Calculated properties

compound & space group & case & functional & remark & result \\
\hline
interstitial H in amorphous In-W-Zn-O with an In:W:Zn atomic ratio of 3:1:2 & - & S4 (155-atom structural model) & HSE06 + transition-state theory with r²SCAN prefactors & a learned potential made the glass; the activation energy is too high, to judge by measurements on In-Ga-Zn oxides & base-10 logarithm of the defect diffusivity in cm²/s at 100 °C, Fermi energy at the conduction band edge, with trapping at charge -1 -22.3; base-10 logarithm of the defect diffusivity in cm²/s at 200 °C, Fermi energy at the conduction band edge, with trapping at charge -1 -18.0; base-10 logarithm of the defect diffusivity in cm²/s at 300 °C, Fermi energy at the conduction band edge, with trapping at charge -1 -15.3; base-10 logarithm of the defect diffusivity in cm²/s at 400 °C, Fermi energy at the conduction band edge, with trapping at charge -1 -13.3 \\
indium zinc oxide (amorphous, 2 In per 1 Zn) & - & O atom (bonded to 2 In and 2 Zn; 3.19 Å from the defect) at interstitial H (charge -1; as H on metal; nearest metals In at 1.8 Å, In at 1.9 Å, In at 3.0 Å, In at 3.4 Å and Zn at 3.7 Å) & HSE06 on r²SCAN geometries & such values missed their lab check; a learned potential made the glass; usually not the lowest form at this charge; includes a lasting rearrangement of the glass & ¹⁷O quadrupolar coupling constant C_Q 1.72 MHz \\
cleavage of hydrogen from surface-bound AlHF2, with AlF2 and H both staying adsorbed, on NiAl(100) terminated by aluminum & - & - & r²SCAN+rVV10//rev-vdW-DF2 & the same calculation in rev-vdW-DF2 missed its lab check & transition-state energy relative to the adsorbed reactant 0.50 eV; saddle-point energy with respect to the gaseous reactant -2.39 eV \\
cubic Y2O3 & Ia-3 & Cu on Y's site, on the Y site with 6 O neighbours at a mean 2.28 Å, net spin 1 μB at charge +1 and 2 μB at charge 0, in a metastable form at charge +1 & HSE06 & may be a broken-symmetry spin state; the host itself traps this carrier about as well & E(+/0) - E_VBM 0.53 eV; E_CBM - E(+/0) 5.13 eV \\
gas-phase reaction B(CH3)3 + HI → BI(CH3)2 + CH4 & - & - & transition-state theory with Eckart tunneling on PW6B95-D3(BJ)//ωB97X-D3(BJ) & the same calculation in ωB97M-V missed its lab check on rates & log10(k_∞/cm³ molecule⁻¹ s⁻¹) at 100 °C -22.9; log10(k_∞/cm³ molecule⁻¹ s⁻¹) at 200 °C -20.9; log10(k_∞/cm³ molecule⁻¹ s⁻¹) at 300 °C -19.5; log10(k_∞/cm³ molecule⁻¹ s⁻¹) at 400 °C -18.5 \\
hydroxylated α-Al2O3(0001) (15.3 bridging OH nm⁻²) & - & reaction O-H* + SiHMe(OEt)2 → O-SiHMe(OEt)* + EtOH (first ligand exchange), calculated in a cell of 1.37 square nanometers & HSE06-D3(BJ)//r²SCAN+rVV10 & r2SCAN+rVV10 missed its lab check on barriers; a higher saddle may lie on the way & barrier height ΔE‡ referenced to the adsorbed reactant state 1.07 eV; barrier height measured from the separated reactants 0.06 eV; E(TS) − E(adsorbed products) 1.22 eV; effective activation barrier E_eff (maximum height of any state above any preceding state, desorption included) 1.07 eV \\
tetragonal WSi2 & I4/mmm & Rh_{Si} & RPBE on r²SCAN geometries & not checked against measurements; may not be converged with the cell's size & solution energy of Rh relative to bulk Rh and bulk Si 1.91 eV \\
zinc-blende-type GaN alloyed with Ca and Nb at cation fractions of 8.33% and 4.17%, respectively & - & fully relaxed Ga42Ca4Nb2N48 supercell, one special quasi-random structure & r²SCAN+rVV10 & not checked against measurements & a-axis length 4.566 Å \\
a-In–Ga–Zn–O with cation ratio In:Ga:Zn = 3:2:1 & - & In atom (bonded to 6 O at 2.12 to 2.49 Å) (the lower in coupling of 2 such), undefected host, quenched structure no. 3 & LAK on r²SCAN geometries & such values missed their lab check, which had only other elements; a learned potential made the glass & ¹¹⁵In NMR quadrupolar coupling parameter C_Q -247 MHz \\
uncovered (110) face of tantalum & - & C atom (in C3H9Si; bonded to 3 H and Si) of the adsorbed product of the step SiHMe3 → SiMe3* + H*, coverage 0.81 × 10¹⁴ cm⁻² & r²SCAN+rVV10 & the product may have lower forms & min. C-H bond distance 1.09 Å; max. C-H bond distance 1.10 Å; C–Si bond length 1.89 Å; perpendicular height above the outermost heavy atom of the adsorbate-free substrate 3.6 Å \\
Si-doped α-Ga2O3 (R-3c) with 6.25% of the Ga sites substituted (2.6×10²¹ cm⁻³) & - & periodic dopants in charge state q = 0, undoped lattice parameters from r2SCAN, w/o SOC & LAK on r²SCAN geometries & the same calculation in HSE06 missed its lab check & theoretical Δ(E_C − E_V) on doping for the host-like band edges -0.137 eV \\
post-reaction complex for the gas-phase ligand metathesis Nb(CH3)3Cl2 + BH3 → NbH(CH3)2Cl2 + BH2CH3 & - & multiplicity = 1 & PBE0-D3(BJ)//ωB97X-D3(BJ) & not checked against measurements & enthalpy relative to the separated reactants at 298 K -165.2 kJ mol⁻¹ \\
a shorted capacitor of polar (Pca21) HfO2 (111) between Ru(0001) electrodes & - & 6 cation planes thick, hcp Ru strained to fit the film, abrupt single-domain model, polarization counted from cubic fluorite, polarized from bottom to top, with one O vacancy just above cation plane 4 from the bottom (by its place in the cubic fluorite), on a site that is threefold in the bulk, one per 45 Å², neutral cell & PBEsol on r²SCAN+rVV10 geometries & not checked against measurements; the defect may be spread over several sites; includes a change in the film far from the defect & uncorrected E_vac relative to O2 at 0 K 6.10 eV \\
TS2 for the aqueous H2SO5 oxidation of the Ge-Si bond in the GeH2(OH)-SiH3 cluster model of SiGe & - & 3 further explicit waters, etchant at 1 mol/L, its parts already together, multistep oxidation; at this point: Ge-O forms, Ge-Si breaks, O-O breaks and H transfer & B3LYP-D4/C-PCM & - & distance between the central Ge and the leaving Si 2.522 Å; imaginary frequency (absolute value) 243 1/cm; length of the forming Ge–O bond 2.575 Å; angle between the incoming and leaving groups at the reaction center 42 ° \\
MoP & P-6m2 & W on Mo's site & r2SCAN & - & net Bader charge of tungsten 0.91 e; magnetic moment on the W atom 0 Bohr magnetons; Ω_rel 0.1 Å3; shortest W-P interatomic distance 2.45 Å; shortest W-Mo interatomic distance 3.18 Å \\
reaction SiCl4* → SiCl3* + Cl* on Si-terminated PtSi(011) (axes b < a < c) precovered with 5.1 Cl per nm² & - & 1.58 nm² of surface per periodic cell & optB88-vdW//rev-vdW-DF2 & the same calculation in rev-vdW-DF2 missed its lab check on clean surfaces' barriers; the surface itself rearranges; the layer rearranges into a higher form than its reference, and a lower one may exist; the barrier may be too high, as the path starts above the reactants' lowest state & reverse E_a relative to isolated adsorbed products 0.77 eV \\